Simulation summary

## Si(100)-(2×1), with one Br on each dimer atom, one impact of a neutral 50 eV Ar atom, incident along the normal, aimed at a point 0.1 Å from the highest atom, which is Br, on a line that passes 0.10 Å from Br 2.1 Å above the top and 0.70 Å from Si at the top, slab at 0 K, depths below the host's highest atom, negative above it
r2SCAN molecular dynamics results
remark: one trajectory, not a mean
nearest-neighbor distance of the projectile at t = 43.5 fs: 4.08 Å

## vitreous SiO$_{2}$, reaction Si-O + H2S → Si-SH + H-O of one molecule with one Si-O bond, at one 1.62 Å bond picked as typical, with the attacked Si bonded to 4 O, and the leaving O to 2 Si at an angle of 142° to the bond
r2SCAN on r2SCAN+rVV10 geometries results
remark: the same calculation in r2SCAN+rVV10 missed its lab check on reaction energies; a learned potential made the glass
energy of the product minus that of the free molecule plus the empty glass: 1.83 eV

## gas-phase dissociative electron attachment e⁻ + GaMe2(NSi2H6) → GaMe(NSi2H6)⁻ + CH3
ωB97M-V//ωB97X-D3(BJ) results
remark: not checked against measurements
reaction threshold energy from thermochemistry at 0 K: 1.41 eV

## β-Si$_{3}$N$_{4}$, nitrogen-site oxygen next to silicon-site boron (ON–BSi), in its lowest form at each charge
r2SCAN meta-GGA results
remark: the pair may not be bound; not checked against measurements
relaxation volume (charge state -2, electron reservoir at the VBM): -4.5 Å³
Ω$_{rel}$ for q = -2 with E$_{F}$ at the conduction-band minimum: -9.1 Å³
∂E^f/∂ε$_{biax}$, (001) plane, tensile ε > 0, q = -2, E$_{F}$ = VBM: 290 meV/%
strain derivative of the defect formation energy for uniaxial stress along [100] (tensile strain positive), charge state -2, E$_{F}$ at the VBM, minimum over defect orientations: 63 meV/%
max. dE_f/dε over orientations (uniaxial stress ∥ [100], tensile ε > 0, q = -2, E$_{F}$ = E$_{VBM}$): 115 meV/%

## wurtzite GaN (P63mc), Cr on Ga's site, charge 0, spin 3/2, about C1 symmetry, nucleus: Ga with 4 N at 1.94 to 1.95 Å, 3.21 Å from the atom with the most spin
r2SCAN on HSE06 geometries results
e²qQ/h for ⁶⁹Ga: -2.29 MHz
site spin magnetisation (Voronoi-cell integration): 0.015 electrons

## rhombohedral Ga1 In1 O4 Zn1 (R3m, rhombohedral), indium-site zirconium (ZrIn), ordered model, charge +1, no free-carrier scattering, 1e20 defects/cm³, averaged over directions
HSE06 (partly with r2SCAN force constants) + T-matrix and Boltzmann transport results
remark: the same calculation in r2SCAN missed its lab check on dopants that give free carriers; the defect's scattering is probably a little low; the change in the bonds probably reaches beyond the atoms calculated; the real, disordered material conducts heat much less well; probably a little high, from the phonon mesh
loss of lattice thermal conductivity (LTC) at 300 K: 7.4 %
excess thermal resistivity at 300 K: 3.1 m K/kW

## amorphous In-Ga-Zn oxide (In:Ga:Zn = 1:3:6), In atom (neighbours O at 2.13, 2.13, 2.15, 2.16, 2.23 and 2.27 Å; nearest metal Zn at 3.07 Å; 3.29 Å from the defect) at an O vacancy holding one H (charge 0; as H on metal; the missing O was bonded to 1 Ga and 3 Zn; nearest metals Ga at 1.8 Å, Zn at 2.0 Å, Zn at 2.0 Å, Zn at 2.6 Å and In at 3.3 Å)
LAK on r2SCAN geometries results
remark: not checked against measurements; a learned potential made the glass; the isotropic part lacks core polarization; this form is never the stable one in HSE06
a$_{iso}$(¹¹⁵In): 42.2 MHz
¹¹⁵In A-tensor principal value (smallest by absolute value): 40.1 MHz
principal hyperfine parameter A$_{ii}$ of ¹¹⁵In (second largest in magnitude): 40.2 MHz
¹¹⁵In hyperfine coupling tensor principal component (largest in magnitude): 46.3 MHz

## adsorbate-free monoclinic HfO$_{2}$(001) surface, ordered monolayer of the amine C10H6F17N (R-NH2 → RNH2*, R = 1H,1H,2H,2H-perfluorodecyl), 2.53 molecules per nm², 2 per cell
rev-vdW-DF2 results
remark: includes a rearrangement of the surface
N$_{gauche}$ in the tails: 0 per cell
average number of bonds to the surface: 1 per molecule
average adsorbate–substrate bond length d(N–Hf): 2.33 Å

## thermal atomic layer deposition of Rh on Rh(111) using [RhCl(PF3)2]2 and Si2H6, doses: 10 Pa for 2 s then 100 Pa for 10 s, with 5 s purges
a mean-field microkinetic model on RPBE//rev-vdW-DF2 (worse than guessing on published processes) results
remark: this model missed its lab check; some by-products' volatility is assumed; unlimited, CVD-like growth from an endless supply of gas
net Rh GPC at 300 °C: 39 atoms/nm²
net Rh GPC at 400 °C: 47 atoms/nm²

## Al(111)/wz-ZnO(0001)/Al(111) heterostructure under short-circuit conditions, 8 cation planes thick, fcc Al strained to fit the film, single domain, at the interface that the polarization points away from
r2SCAN+rVV10 results
remark: not checked against measurements; an electrode reconstructed; an interface reacted
O(film)–Al(electrode) contacts per unit interface area: 33.3 per nm²
shortest contact distance between film O and electrode Al atoms: 1.79 Å
mean separation of film O and electrode Al atoms in contact across the interface: 1.81 Å
Zn(film)–Al(electrode) contacts per unit interface area: 11.1 per nm²
shortest contact distance between film Zn and electrode Al atoms: 2.49 Å
mean separation of film Zn and electrode Al atoms in contact across the interface: 2.51 Å

## Ba$_{3}$Ti$_{2}$O$_{7}$ in the Ruddlesden-Popper structure, stress-free, space group Fmm2
r2SCAN+rVV10 results
remark: not checked against measurements
effective co-ordination number of titanium: 5.6
maximum Ti displacement from the ideal position: 0.13 Å
maximum O displacement from the ideal position: 0.10 Å

## single gas-phase pair of neutral K and Cu atoms, lowest electronic state found, relative to the separate atoms
scalar-relativistic LDA results
remark: not checked against measurements
pair interaction energy at an interatomic distance of 0.5 Å: 1042.0 eV
pair interaction energy at an interatomic distance of 0.6 Å: 551.8 eV
pair interaction energy at an interatomic distance of 0.7 Å: 303.1 eV
pair interaction energy at an interatomic distance of 0.8 Å: 177.5 eV
pair interaction energy at an interatomic distance of 0.9 Å: 109.5 eV
pair interaction energy at an interatomic distance of 1 Å: 69.29 eV

## clean GaP(110), reaction As (adatom) + P (top layer) → As (top layer) + P (adatom) (an adatom's exchange into the top layer), 1.25 nm² cell
transition-state theory on rev-vdW-DF2//r2SCAN+rVV10 results
remark: not checked against measurements; a lower path may exist
log10 of the rate constant in s⁻¹ at 400 °C: 4.2
log10 of the rate constant in s⁻¹ at 550 °C: 5.7
log10 of the rate constant in s⁻¹ at 700 °C: 6.7

## MoO$_{2}$I$_{2}$ + Si$_{2}$H$_{6}$ → MoO(SiH$_{3}$O)(SiH$_{3}$)I$_{2}$ (addition, gas phase)
ωB97X-D3(BJ) results
ΔS‡(298 K, 1 bar) relative to separated reactants on the singlet surface: -173.7 J/(mol K)
ΔE$_{ZPE}$ (singlet TS minus separated reactants): 8.6 kJ mol⁻¹

## polar o-ZrO$_{2}$ co-doped with cation-site Ga (3.12%) and anion-site F (1.56%), stress-free, one quasi-random Zr31GaO63F cell, uniform polarization reversal with the polar and spacer layers swapping roles
r2SCAN+rVV10 results
remark: not checked against measurements; the band's highest image may be no saddle; another path to the same state is lower
activation barrier for ferroelectric switching: 100.6 meV per formula unit

## SiH$_{2}$Br$_{2}$(a) → SiH$_{2}$Br(a) + Br(a) on the W(110) facet
harmonic transition-state theory on RPBE//rev-vdW-DF2 results
remark: it probably has a faster way to split; further bonds break past the saddle
log10(k$_{1}$/s⁻¹), forward step, T = 200 °C: 10.5
log10(k$_{1}$/s⁻¹), forward step, T = 300 °C: 10.9
log10(k$_{1}$/s⁻¹), forward step, T = 400 °C: 11.2
300 °C reverse rate constant per site at unit coverages, log10(k/s⁻¹): 1.9
log10 of the probability of reaction per surface impingement from the gas at 300 °C: 0.0

## amorphous mixed oxide of indium, gallium and zinc in the atomic proportions 1:2:1, O atom (bonded to 1 In, 1 Ga and 1 Zn; 2.72 Å from the defect) at interstitial H (charge -1; as H on metal; nearest metals Zn at 1.7 Å, In at 2.0 Å, In at 2.6 Å, Zn at 3.0 Å and Ga at 3.1 Å)
r2SCAN meta-GGA results
remark: such values missed their lab check; a learned potential made the glass; usually not the lowest form at this charge
¹⁷O quadrupolar coupling constant C_Q: 5.35 MHz
electric field gradient asymmetry parameter: 0.42

## gaseous BI, name: boron monoiodide
binary-encounter-Bethe (BEB) theory on Hartree-Fock orbitals with an ωB97M-V threshold results
remark: not checked against measurements
maximum of the total ionization cross section σ$_{ion}$(E) for electron collisions: 7.33 Å²
electron energy at the peak of the ionisation cross section: 55 eV

## CH$_{3}$C(CH$_{3}$)CH$_{3}$ adsorbate on Ru(10-11)
RPBE//rev-vdW-DF2 results
remark: the same calculation in rev-vdW-DF2 missed its lab check
formation energy ΔE$_{f}$ with respect to gaseous CH$_{4}$ and H$_{2}$: 3.58 eV

## SiMe3Cl adsorbed on fluorinated α-Al2O3(0001), with 15.3 bridging F per nm², coverage 0.73 per nm², intact
r2SCAN+rVV10 results
net charge of the adsorbed species by Bader partitioning: 0.03 e
change in vacuum level on adsorption: -0.23 eV

## bare (100) facet of NiO, reaction Ni(Me2amd)2* + 2 H* (on O) → Ni vacancy holding 2 H + Ni(Me2amd)2(g) (Me2amd = N,N'-dimethylacetamidinate) at a top Ni atom (originally bonded to 5 O), 1.38 nm² cell
RPBE//r2SCAN+rVV10 results
remark: not checked against measurements; crowded by its periodic images
energy required for desorption of the etch product: -0.11 eV

## single V atom on Se-deficient freestanding monolayer 1T-HfSe$_{2}$, with a closest pair of Se atoms removed from the top and bottom surfaces, at the transition state for passing through
r2SCAN+rVV10 results
remark: the top is a crossing of two electronic states
distance of the atom from the monolayer mid-plane: 0.03 Å
electrons lost by V according to Bader charge analysis: 0.61 e
d$_{min}$(V–Se): 2.66 Å
d$_{min}$(V–Hf): 2.81 Å
ΔE$_{def}$(sheet): 0.67 eV

## the Σ21 (541)[-111] symmetric tilt grain boundary in fcc Ag
r2SCAN meta-GGA results
remark: may depend on the cell's size
largest interstitial void radius, measured to the nearest nucleus: 2.16 Å

## (Y, Ta) co-doped monoclinic ZrO$_{2}$ (P21/c) with 6.25% Y and 6.25% Ta on the cation sites, clamped to the polar phase's (001) plane at 0% biaxial strain, in its own lowest orientation, one quasi-random Zr28Y2Ta2O64 cell
DFT (PBEsol) results
remark: not checked against measurements
min(a$_{pc}$, b$_{pc}$, c$_{pc}$): 5.059 Å
intermediate-length cell edge in the pseudocubic setting: 5.260 Å
long-axis lattice parameter of the pseudocubic cell: 5.286 Å